{"formula": "TiBiRu2O6", "sg": "#146", "xc": "PBE", "density of states within about 0.4 eV of the Fermi level [states/eV per atom]": 0.468}
{"formula": "Ti4AlSi3", "sg": "#139", "case": "gallium dopant on a silicon site (next to 2 Al, 2 Si and 8 Ti), 1 in 12", "xc": "PBEsol", "lattice constant a [Å]": 5.455, "lattice constant c [Å]": 7.743, "mean distance from the doped site to its 12 nearest neighbours [Å]": 2.752, "change in volume per atom [%]": 0.473}
{"formula": "murashkoite (FeP)", "case": "under +4.5% of biaxial strain in the (001) plane", "xc": "PBEsol", "density of states within about 0.4 eV of the Fermi level [states/eV per atom]": 0.574, "largest spin moment on one atom [μB]": 0.693, "observed": "unstrained FeP (MnP type, Pnma): ordered moment 0.41 μB (for Fe, double-helix order)"}
{"formula": "SnGeSb2Te5", "sg": "#8", "case": "(010)-oriented surface, 9.3 Å film", "xc": "PBEsol", "work function [eV]": 4.64}
{"formula": "HfNbCN", "sg": "#160", "case": "neutral missing hafnium atom, 28-atom cell, from the pure elements", "xc": "PET-OMAD-S (machine-learned potential)", "formation energy [eV]": 4.64}
{"formula": "Fe", "sg": "#229", "case": "(001)-oriented surface, 13.8 Å film", "xc": "WC", "density of states within about 0.2 eV of the Fermi level [states/eV per atom]": 1.259, "spin polarisation near the Fermi level [%]": 0.83, "largest spin moment on one atom [μB]": 2.633}
{"formula": "SnSb", "case": "(001)-oriented film, about 9 Å thick, with Y for the outermost Sn", "xc": "PBEsol", "density of states within about 0.2 eV of the Fermi level [states/eV per atom]": 0.324}
{"formula": "WTeSe", "sg": "#12", "case": "two-dimensional crystal, 1 layer", "xc": "rev-vdW-DF2", "electron affinity [eV]": 3.56}
{"formula": "Hf3W3C5", "sg": "#8", "case": "neutral missing tungsten atom (site 2 of 2), 33-atom cell", "xc": "PBE", "density of states within about 0.4 eV of the Fermi level [states/eV per atom]": 0.314}
{"formula": "KLaRuO4", "sg": "#107", "case": "under +3% of biaxial strain in the (001) plane", "xc": "PBE", "density of states within about 0.4 eV of the Fermi level [states/eV per atom]": 0.680}
{"formula": "ScAlN2", "sg": "#160", "case": "neutral missing scandium atom, 28-atom cell", "xc": "LDA", "net spin moment of the cell [μB]": 3, "largest spin moment on one atom [μB]": 0.743}
{"formula": "MgZnSe2", "sg": "#166", "case": "lithium dopant on a zinc site, 1 in 7", "xc": "r2SCAN", "lattice constant a [Å]": 3.816, "lattice constant c [Å]": 18.73, "mean distance from the doped site to its 6 nearest neighbours [Å]": 2.744, "change in volume per atom [%]": 0.256}
{"formula": "TiNbN2", "sg": "#141", "case": "(001)-oriented surface, 4.3 Å film", "xc": "PBE", "remark": "doubtful: it includes the strain energy of another functional's geometry", "surface energy [J/m2]": 1.18}
{"formula": "ilmenite TiFeO3", "case": "(10-11)-oriented surface, 8.3 Å film", "xc": "PBEsol", "surface energy [J/m2]": 1.14}
{"formula": "BaSr3Si8", "sg": "#155", "xc": "PET-MAD-S 1.6 (machine-learned potential)", "volume [Å³/atom]": 23.8}
{"formula": "SnGeS2", "sg": "#26", "case": "two-dimensional crystal, 4 layers", "xc": "rev-vdW-DF2", "mean electron effective mass [m_e]": 0.64}
{"formula": "KRb2Ti3P3Br6", "sg": "#189", "xc": "PBEsol", "density [g/cm³]": 3.594, "mean distance to the nearest neighbour [Å]": 2.627, "lattice constant a [Å]": 7.235, "lattice constant c [Å]": 9.439, "mean distance from Rb to its 6 nearest neighbours [Å]": 3.268, "mean distance from K to its 6 nearest neighbours [Å]": 3.161}
{"formula": "La5Pb3", "sg": "#193", "case": "potassium dopant on a lanthanum site (8-fold site), 1 in 20", "xc": "r2SCAN", "density of states within about 0.4 eV of the Fermi level [states/eV per atom]": 0.787}
{"formula": "Hf4TaC5", "sg": "I4/m", "case": "Cl substituting for C (next to 4 Hf and 2 Ta), 5% Cl", "xc": "r2SCAN", "lattice constant a [Å]": 7.309, "lattice constant c [Å]": 4.643, "mean distance from the doped site to its 6 nearest neighbours [Å]": 2.535, "change in volume per atom [%]": 2.294}
{"formula": "In2Al3AsSb4", "sg": "R3m", "case": "(11-20) surface, 6.7 Å film", "xc": "PBE", "ionization energy [eV]": 4.88}
{"formula": "SnSi2Ge3", "sg": "#44", "case": "(010)-oriented surface, 6.1 Å film, hydrogen-capped", "xc": "PBE0@PBE", "ionization energy [eV]": 4.93}
{"formula": "TiOsP", "sg": "P31m", "xc": "PBE", "density of states within about 0.4 eV of the Fermi level [states/eV per atom]": 0.615}
{"formula": "CaAgZn", "sg": "C2/m", "xc": "optB88-vdW", "remark": "doubtful: it includes the strain energy of another functional's geometry", "formation energy [eV/atom]": -0.37}
{"formula": "TiS2", "sg": "#122", "case": "(110)-oriented surface, 5.7 Å film", "xc": "HSE06", "remark": "doubtful: the cells may differ in a second way, such as a distortion that only some of them made, so their differences needn't come from the stated change", "electron affinity [eV]": 5.22}
{"formula": "ZrCuSiP", "sg": "#129", "case": "(100)-oriented surface, 5.3 Å film", "xc": "LDA", "work function [eV]": 4.67}
{"formula": "Hg4S2SeTe", "sg": "Cm", "case": "(010) surface, 6.5 Å film", "xc": "PBEsol", "electron affinity [eV]": 4.53}
{"formula": "Si3CGe2", "sg": "P3m1", "case": "neutral F interstitial, 24-atom cell, from the pure elements", "xc": "revPBE", "remark": "doubtful: it includes the strain energy of another functional's geometry", "formation energy [eV]": -2.51}
{"formula": "Ge3Si3N8", "sg": "#146", "case": "neutral missing silicon atom, 28-atom cell", "xc": "PBEsol", "net spin moment of the cell [μB]": 4}
{"formula": "MgCdZn4O6", "sg": "#156", "case": "neutral missing zinc atom (site 1 of 4), 36-atom cell", "xc": "PBE", "mean outward shift of the defect site's first shell of neighbours [Å]": 0.279, "largest shift of a host atom [Å]": 0.289}
{"formula": "HfZrCN", "sg": "#156", "case": "neutral hafnium-on-zirconium antisite defect, 36-atom cell, from the pure elements", "xc": "PBEsol", "formation energy [eV]": -0.10}
{"formula": "In2AlGaZn2O8", "sg": "R3m", "xc": "r2SCAN", "hole mass (harmonic mean over directions) [m_e]": 1.531}
{"formula": "Na3Y3Se2S4", "sg": "#2", "xc": "r2SCAN", "mean electronic relative permittivity": 4.945, "long-wavelength refractive index (mean over directions)": 2.224}